Simulation summary

## SbAsSe4 in Cm
LDA results
remark: doubtful: it includes the strain energy of another functional's geometry
energy of mixing from AsSe2 and SbSe2 in the C2/m structure: 11.51 meV/atom